Formula  Space group  Functional  Result
La<sub>8</sub>P<sub>3</sub>Te<sub>3</sub>S  R-3m  r2SCAN+rVV10  number of 5d electrons per lanthanum atom in filled states 2.1; number of 4f electrons per lanthanum atom in filled states 0.2; lanthanum 4f band centre (filled states only, Fermi level at zero) -2.26 eV; number of 3p electrons per phosphorus atom in filled states 3.7; phosphorus 3p band centre (filled states only, Fermi level at zero) -2.66 eV; number of 5s electrons per tellurium atom in filled states 1.6
MnTi<sub>4</sub>Te<sub>8</sub>  C2/m  r2SCAN+rVV10  number of 3d electrons per manganese atom in filled states 5.5; manganese 3d band centre (filled states only, Fermi level at zero) -3.50 eV; number of 3d electrons per titanium atom in filled states 2.8; titanium 3d band centre (filled states only, Fermi level at zero) -2.28 eV; number of 5s electrons per tellurium atom in filled states 1.8; tellurium 5s band centre (filled states only, Fermi level at zero) -11.47 eV
Y5SbTe5  C2/m  r2SCAN+rVV10  number of 4d electrons per yttrium atom in filled states 2.1; number of 5s electrons per antimony atom in filled states 1.5; antimony 5s band centre (filled states only, Fermi level at zero) -10.07 eV; number of 5p electrons per antimony atom in filled states 3.9; antimony 5p band centre (filled states only, Fermi level at zero) -3.12 eV; number of 5s electrons per tellurium atom in filled states 1.7
BaTc<sub>2</sub>F<sub>11</sub>  I4/mcm  r2SCAN  number of 5p electrons per barium atom in filled states 6.0; centre of gravity of the occupied Ba 5p states with respect to the top of the valence band -10.76 eV; number of 4d electrons per technetium atom in filled states 4.4; centre of gravity of the occupied Tc 4d states with respect to the top of the valence band -3.97 eV; number of 2p electrons per fluorine atom in filled states 5.5; centre of gravity of the occupied F 2p states with respect to the top of the valence band -4.15 eV
NaTi<sub>2</sub>N<sub>3</sub>  Cmcm  r2SCAN  number of 3d electrons per titanium atom in filled states 2.2; centre of gravity of the occupied Ti 3d states with respect to the top of the valence band -3.05 eV; number of 2p electrons per nitrogen atom in filled states 4.2; centre of gravity of the occupied N 2p states with respect to the top of the valence band -2.72 eV
rhombohedral CeFe3B4O12  R32, No. 155  r2SCAN+U  number of 2p electrons per boron atom in filled states 1.0; centre of gravity of the occupied B 2p states with respect to the top of the valence band -6.62 eV; number of 2p electrons per oxygen atom in filled states 5.0; centre of gravity of the occupied O 2p states with respect to the top of the valence band -5.02 eV
BaYFe<sub>2</sub>O<sub>5</sub>  Pmma  r2SCAN+U  number of 2p electrons per oxygen atom in filled states 5.1; centre of gravity of the occupied O 2p states with respect to the top of the valence band -3.69 eV
NbRuRhAu  Pmmm  r2SCAN  number of 4d electrons per niobium atom in filled states 4.1; niobium 4d band centre (filled states only, Fermi level at zero) -3.25 eV; number of 4d electrons per ruthenium atom in filled states 7.4; ruthenium 4d band centre (filled states only, Fermi level at zero) -2.44 eV; number of 4d electrons per rhodium atom in filled states 8.3; rhodium 4d band centre (filled states only, Fermi level at zero) -2.84 eV
K2PdU3O12  R-3m  r2SCAN  number of 5f electrons per uranium atom in filled states 2.4; centre of gravity of the occupied U 5f states with respect to the top of the valence band -2.14 eV; number of 2p electrons per oxygen atom in filled states 4.6; centre of gravity of the occupied O 2p states with respect to the top of the valence band -2.38 eV
K3Ce2ThSe6  C2/m  r2SCAN+rVV10  number of 5f electrons per thorium atom in filled states 0.6; thorium 5f band centre (filled states only, Fermi level at zero) -3.39 eV; number of 4p electrons per selenium atom in filled states 4.8; selenium 4p band centre (filled states only, Fermi level at zero) -3.92 eV
Zr<sub>8</sub>Pd<sub>3</sub>Zn  P4/mmm  r2SCAN  number of 4d electrons per zirconium atom in filled states 3.1; zirconium 4d band centre (filled states only, Fermi level at zero) -1.69 eV; number of 4d electrons per palladium atom in filled states 9.2; palladium 4d band centre (filled states only, Fermi level at zero) -3.83 eV; number of 3d electrons per zinc atom in filled states 9.9; zinc 3d band centre (filled states only, Fermi level at zero) -7.34 eV
PtO<sub>2</sub>  Cmce  r2SCAN+rVV10  number of 5d electrons per platinum atom in filled states 7.6; centre of gravity of the occupied Pt 5d states with respect to the top of the valence band -3.70 eV; number of 2p electrons per oxygen atom in filled states 4.8; centre of gravity of the occupied O 2p states with respect to the top of the valence band -4.25 eV
LaTaN<sub>3</sub>  Cm  r2SCAN  number of 5d electrons per lanthanum atom in filled states 1.4; centre of gravity of the occupied La 5d states with respect to the top of the valence band -2.87 eV; number of 4f electrons per lanthanum atom in filled states 0.3; centre of gravity of the occupied La 4f states with respect to the top of the valence band -1.45 eV; number of 5d electrons per tantalum atom in filled states 2.7; centre of gravity of the occupied Ta 5d states with respect to the top of the valence band -3.64 eV
Rb<sub>3</sub>K<sub>2</sub>InCl<sub>6</sub>  C2/m  r2SCAN+rVV10  number of 5p electrons per indium atom in filled states 0.8; number of 3p electrons per chlorine atom in filled states 5.7; centre of gravity of the occupied Cl 3p states with respect to the top of the valence band -2.14 eV
MnTi<sub>2</sub>Te<sub>6</sub>  P-3m1  r2SCAN+rVV10  number of 5p electrons per tellurium atom in filled states 4.4; tellurium 5p band centre (filled states only, Fermi level at zero) -2.92 eV
ordered Cs<sub>0.8</sub>Rb<sub>0.2</sub>Br  Immm  r2SCAN+rVV10  number of 5p electrons per cesium atom in filled states 6.0; centre of gravity of the occupied Cs 5p states with respect to the top of the valence band -6.23 eV; number of 4p electrons per rubidium atom in filled states 6.0; centre of gravity of the occupied Rb 4p states with respect to the top of the valence band -8.83 eV; number of 4p electrons per bromine atom in filled states 5.8; centre of gravity of the occupied Br 4p states with respect to the top of the valence band -0.30 eV